Formula	Case	Method	Remark	Result
glassy AlN	reaction Al-N + NH3 → Al-NH2 + H-N of one molecule with one Al-N bond, at one 2.06 Å bond picked as typical, with the attacked Al bonded to 4 N, and the leaving N to 5 Al at angles of 90°, 96°, 110° and 154° to the bond, before the molecule comes	r²SCAN+rVV10	a learned potential made the glass	Bader charge of the attacked Al 2.39 e; Bader charge of the leaving N -2.44 e
glassy Al$_2$O$_3$	reaction Al-O + H2O → Al-OH + H-O of one molecule with one Al-O bond, FS of the reaction at a single 1.72 Å bond chosen for low E$_{TS}$, 4 O around the attacked Al and 3 Al around the leaving O, its other bonds at 127° and 148° to this one	r²SCAN+rVV10	a learned potential made the glass; other bonds change too; the attacked bond doesn't fully break	Bader charge of the attacked Al 2.50 e; Bader charge of the leaving O -1.49 e; Bader charge of the molecule's O -1.50 e; Bader charge of the transferred H 0.63 e